Simulation summary

| formula | case | method | remark | result |
|---|---|---|---|---|
| non-crystalline RuO2 skin on Ru(0001) carrying 3.8 OH groups per nm² (native oxide of ruthenium, modelled) | reaction Ta(NMe2)5 → C10H29N5Ta* + H* (by C-H scission; Ta(NMe2)5 = pentakis(dimethylamido)tantalum), 1.57 nm² surface unit cell | r2SCAN+rVV10 | one patch of a glass that a learned potential made; other bonds change too | Bader charge of the reacting Ru atom at the transition state 1.20 e; Bader charge of the reacting C atom at the transition state 0.61 e; Bader charge of the reacting H atom at the transition state -0.08 e |
| W (110), bare | tricarbonyl(cycloheptatriene)molybdenum adsorbed on a full inhibitor layer of butanethiol (bound by BuSH → C4H9S* + ½ H2; 6.1 per nm²), 1.48 nm² surface unit cell | transition-state theory on optB88-vdW//r2SCAN+rVV10 | not checked against measurements; its electronic state is in doubt; with estimated vibrations | log10 of the rate constant of molecular desorption in s⁻¹ (150 °C) 12.4 |
| pristine (100) surface of TiN | reaction Ru(EtCp)(NC4H4) → Ru(EtCp)* + NC4H4* (Ru(EtCp)(NC4H4) = (ethylcyclopentadienyl)(pyrrolyl)ruthenium) at a full inhibitor layer of acetylacetone (enol) (bound by Hacac → C5H7O2* + ½ H2; 3.4 per nm²), lateral cell area 1.78 nm², under 10 Pa of gas | transition-state theory on r2SCAN+rVV10 | not checked against measurements; a surface atom is drawn up, over an unknown barrier; from a constrained structure, not a true saddle; its electronic state is in doubt; with estimated vibrations | log10 of the prefactor of the reaction from the adsorbed state in s⁻¹ (250 °C) 12.9; log10 of the rate constant of the reaction from the adsorbed state in s⁻¹ (250 °C) -49.9 |
| germanium (100) surface, 2×1 dimer reconstruction, with one hydrogen atom on each dimer atom | tricarbonyl(trimethylenemethane)ruthenium adsorbed, lateral cell area 1.28 nm², under 10 Pa of gas | transition-state theory on HSE06-D3(BJ)//r2SCAN+rVV10 | not checked against measurements | log10 of the equilibrium fractional coverage by the intact molecule, ignoring reactions (250 °C) -8.6 |
| bare Ru(10-10) | bis(ethylcyclopentadienyl)ruthenium adsorbed on a full inhibitor layer of aniline (bound by aniline → C6H6N* + ½ H2; 3.3 per nm²), less one molecule per cell,, 0.92 nm² cell | transition-state theory on rev-vdW-DF2//r2SCAN+rVV10 | not checked against measurements; crowded by its periodic images; its electronic state is in doubt; r2SCAN+rVV10's magnetism here may be an artefact; with estimated vibrations | Arrhenius activation energy of molecular desorption (250 °C) 1.00 eV; log10 of the rate constant of molecular desorption in s⁻¹ (150 °C) 6.3; log10 of the rate constant of molecular desorption in s⁻¹ (250 °C) 8.6; log10 of the rate constant of molecular desorption in s⁻¹ (350 °C) 10.1 |
| Cu (111), bare | reaction RuO4 → RuO3* + O* at a full inhibitor layer of butyltrihydroxysilane (bound by Si(nBu)(OH)3 → SiC4H11O3* + ½ H2; 5.4 per nm²), 1.48 nm² surface unit cell | rev-vdW-DF2//r2SCAN+rVV10 | not checked against measurements; a higher saddle may lie on the way; from a constrained structure, not a true saddle; the inhibitors move aside, over an unknown barrier; the reference layer relaxed to a lower form | transition-state energy (relative to the separated reactants) 2.65 eV; activation barrier (from the adsorbed state) 3.02 eV; shift of the transition-state energy by the inhibitor (inhibited less uninhibited surface, each at its best site) 4.44 eV |
| a-HfO2 slab with 6.7 surface OH per nm² | reaction O-H* + SiH3(nBu) → O-SiH2(nBu)* + H2 (SiH3(nBu) = butylsilane), 1.19 nm² surface unit cell | optB88-vdW//r2SCAN+rVV10 | r2SCAN+rVV10 missed its lab check on barriers; a lower path may exist; one patch of a glass that a learned potential made | activation barrier (from the adsorbed state) 1.40 eV; transition-state energy (relative to the separated reactants) 0.43 eV |
| bare TiC(100) | reaction Hf(NMe2)4 → C8H23HfN4* + H* (by C-H scission; Hf(NMe2)4 = tetrakis(dimethylamido)hafnium) at a full inhibitor layer of butanethiol (bound by BuSH → C4H9S* + H*; 2.5 per nm²), less one molecule per cell,, 1.21 nm² cell, gas at 10 Pa | transition-state theory on rev-vdW-DF2//r2SCAN+rVV10 | not checked against measurements; crowded by its periodic images; with estimated vibrations | log10 of the rate constant of the reaction from the adsorbed state in s⁻¹ (250 °C) -6.0 |